DFT results

SnGe₃ [#156]
functional: LDA
average DOS within approximately ±0.2 eV of the Fermi level: 0.068 states/eV per atom

TiMo [Cmmm]
functional: LDA
average DOS within approximately ±0.2 eV of the Fermi level: 1.091 states/eV per atom
Fermi-surface average of vF: 4.829 10⁵ m/s

TiSSe [#156], two-dimensional structure, 2-layer
functional: r²SCAN+D3(BJ)
average DOS within approximately ±0.2 eV of the Fermi level: 0.138 states/eV per atom

(110) B2 FeCo surface, 9.9 Å slab
functional: vdW-DF-cx
average DOS within approximately ±0.2 eV of the Fermi level: 0.693 states/eV per atom
spin polarization ratio near the Fermi energy: -58.88 %
largest atomic spin magnetic moment: 2.818 Bohr magnetons